Calculated properties

We ran GGA-PBEsol on scandium aluminate perovskite (space group Pnma, orthorhombic) and found that its calculated widest gap near the Fermi level is 4.640 eV and its calculated gap between filled and empty levels is 4.640 eV. We ran r2SCAN meta-GGA on a sulfur-on-nitrogen substitution in rock-salt thorium mononitride (on 1 of 16 sublattice sites) and found that its density of states within about 0.4 eV of the Fermi level is 0.433 states/eV per atom. When the (001) surface of α-cristobalite GeO2 (space group P41212) (5.5 Å film) is calculated with HSE06@PBE, the ionization energy is 9.6 eV. We ran revPBE on the (010) surface of Si3Ge (space group Cc, monoclinic) (H-passivated thin film, t = 10.0 Å) (remark: doubtful: it includes the strain energy of another functional's geometry) and found that its surface energy relative to the bulk and H2 molecules is 0.077 J/m². When a (110) thin film of aluminum antimonide (around 9 Å in thickness) is calculated with HSE06@PBE, the calculated smallest direct gap is 1.896 eV. When an isolated sheet of manganese(III) chloride (space group P3212, trigonal) (2L) is calculated with rVV10 (remark: not the ground state), the electron affinity is 6.2 eV. We ran r2SCAN meta-GGA on vanadium disulfide (space group P-3m1, trigonal) and found that its density of states within about 0.2 eV of the Fermi level is 0.674 states/eV per atom and its mean Fermi velocity is 3.428 10⁵ m/s. We ran PBE+D3(BJ) on a sheet of PdTaNbS6 (space group Cm) (1 layer) and found that its mean distance to the nearest neighbour is 2.407 Å, its height between the outermost atoms is 3.689 Å, its lattice constant a is 3.242 Å and its lattice constant b is 18.09 Å. When an isolated sheet of BiSbSe3 (space group R3m, rhombohedral) (3L) is calculated with r²SCAN+D3(BJ) (remark: doubtful), the ionization energy is 5.3 eV. When the (100) surface of Ru5Rh (space group C2/m, monoclinic) (6.5 Å thick layer) is calculated with GGA-PBEsol, the calculated band gap is 0.0 eV. When the (100) surface of EuRh2As2 (space group I4/mmm, tetragonal) (4.0 Å thick layer) is calculated with DFT-LDA, the net moment is 1.4 μB/atom. Experiment gives SiO2 (phase not stated) an electron affinity of 0.9 eV. We ran GGA-PBE on the (110) surface of stishovite (SiO2) (space group P42/mnm) (8.8 Å film) and found that its electron affinity is 4.0 eV. We ran r2SCAN meta-GGA on an arsenic-on-sulfur substitution in Li3NbS4 (space group P-43m, cubic) (on 1 of 16 sublattice sites) and found that its lattice constant a is 6.066 Å and its mean distance from the doped site to its 4 nearest neighbours is 2.695 Å. When a neutral S vacancy (site 2 of 3) in Cd3ZnS3Se (space group P3m1) (32-atom cell) is calculated with GGA-PBE, the mean outward shift of the defect site's first shell of neighbours is -0.235 Å and the largest shift of a host atom is 0.690 Å. We ran GGA-PBE on chromium niobate (space group I41md, tetragonal) and found that its largest spin moment on one atom is 2.327 μB. We ran r2SCAN meta-GGA on a zinc-on-copper substitution (next to 8 Ni and 4 Sn) in Ni3AgCu2Sn2 (space group Cmmm, orthorhombic) (25% Zn doping) and found that its density of states within about 0.4 eV of the Fermi level is 0.396 states/eV per atom. We ran DFT-LDA on a neutral hydrogen interstitial in gray selenium (Se) (27-atom host supercell) (remark: doubtful) and found that its net spin moment of the cell is 0.111 μB and its largest spin moment on one atom is 0.021 μB. When the (001) surface of yttrium niobate (space group P2/c, monoclinic) (5.3 Å thick layer) is calculated with GGA-PBE, the surface energy is 0.7 J/m2. When a neutral Co vacancy in TaRhCo2 (space group P4/mmm) (32-atom cell, from the pure elements) is calculated with MACE-MPA-0 (machine-learned potential), the defect formation energy is 2.0 eV. When a neutral zinc vacancy in MgZnO2 (space group Pmn21, orthorhombic) (biaxially strained by +0.8% in the (001) plane ({0001} in hexagonal notation), cell of 32 atoms) is calculated with PBEsol+D3(BJ), the net spin moment of the cell is 2 μB and the largest spin moment on one atom is 0.527 μB. We ran GGA-PBE on a neutral lithium vacancy (site 2 of 2) in Li2TaNbO6 (space group R3, rhombohedral) (40-atom host supercell) and found that its net spin moment of the cell is 0.998 μB and its largest spin moment on one atom is 0.090 μB. We ran HSE06@PBE on the (11-20) surface of Sn3SeTe2 (space group P-3m1, trigonal) (8.7 Å thick layer) and found that its calculated band gap is 0.8 eV. When the (001) surface of SbTe2I (space group Pmma, orthorhombic) (5.7 Å thick layer) is calculated with r2SCAN meta-GGA (remark: doubtful: it includes the strain energy of another functional's geometry), the surface energy is 0.2 J/m2. We ran r2SCAN meta-GGA on the (100) surface of PtPdGeSi (space group Pmn21, orthorhombic) (5.4 Å thick layer) and found that its work function is 4.7 eV.